DFT results

Within r2SCAN+rVV10//rev-vdW-DF2, the reaction RhCp(CO)2* + H* → Rh(CO)2* + CpH* on Rh(100) (remark: the same calculation in rev-vdW-DF2 missed its lab check; an adsorbate's ring lies on the surface, and has nearly left its metal; the saddle is only one stage's, and another may be higher; DFT didn't follow the whole path) is found to have an activation barrier from the separately adsorbed reactants of 1.13 eV. Within r2SCAN+rVV10, the reaction Si-CH3 + CH3OH → Si-OCH3 + CH4 of one molecule with one Si-CH3 bond in organosilicate glass (SiCOH) with one methyl group to each Si (modelled as Si22C22O33H66) (lowest found in a search over such bonds) (remark: barely checked against measurements; the glass is a bond-switching model; probably about 0.2 eV too low, to judge by coupled cluster on molecules) is found to have a transition-state energy (relative to the free gas and the empty glass) of 1.43 eV.